Calculations on magnesium beryllium selenide (Mg₃BeSe₄) in I4̄2m (temperature: 300) with Boltzmann equation in PET-MAD, on a structure that the potential relaxed and DFT didn't yield a share of the lattice thermal conductivity that is tunnelling between modes at 300 K by the Boltzmann equation in a learned potential of 0.55 %, a share of the heat-carrying phonons' scattering that is by four-phonon collisions at 300 K by the Boltzmann equation in a learned potential of 11.3 %, a free path beyond which half of the heat is carried at 300 K by the Boltzmann equation in a learned potential of 167.2 nm, a lattice thermal conductivity along a at 300 K by the Boltzmann equation in a learned potential of 20.99 W/(m K), a lattice thermal conductivity along b at 300 K by the Boltzmann equation in a learned potential of 20.99 W/(m K) and a lattice thermal conductivity along c at 300 K by the Boltzmann equation in a learned potential of 19.11 W/(m K).